DFT results

Within PET-MAD-S 1.6 (machine-learned potential), GaAlBSb3 (Imm2, No. 44) is found to have a Voigt–Reuss–Hill shear modulus of 38.36 GPa, a Young's modulus (Voigt–Reuss–Hill average) of 95.74 GPa, a Poisson's ratio (Voigt–Reuss–Hill average) of 0.248, a theoretical Vickers hardness (H_v, empirical model) of 5.792 GPa, a v_L (polycrystal) of 4.691 km/s and an aggregate shear-wave velocity V_S of 2.716 km/s.

Within DFT (PBEsol), Ga4NAs2Sb (I-42m, No. 121) is found to have a Voigt–Reuss–Hill shear modulus of 46.06 GPa, a Young's modulus (Voigt–Reuss–Hill average) of 116.1 GPa, a C11 of 124.4 GPa, a C12 of 58.14 GPa and a C13 of 61.13 GPa.

Within PET-OMAD-S (machine-learned potential), IrRh2Al3 (P4/mmm, No. 123) is found to have a Voigt–Reuss–Hill shear modulus of 104.5 GPa, a Young's modulus (Voigt–Reuss–Hill average) of 267.5 GPa, a C11 of 319.1 GPa, a C12 of 144.1 GPa, a C13 of 145.1 GPa and a C33 of 313.3 GPa.

Within DFT (PBEsol), RbK2LaBr6 (R3, No. 146) is found to have a Voigt–Reuss–Hill shear modulus of 3.65 GPa, a Young's modulus (Voigt–Reuss–Hill average) of 9.96 GPa, a C11 of 19.27 GPa, a C12 of 12.91 GPa and a C13 of 9.42 GPa.